crystal & space group & system & method & surface energy of the lowest termination of (110) [J/m²] \\
\hline
AlGe7 & P-43m & face: (1 1 0), element: Al & DFT-r2SCAN & 0.99 \\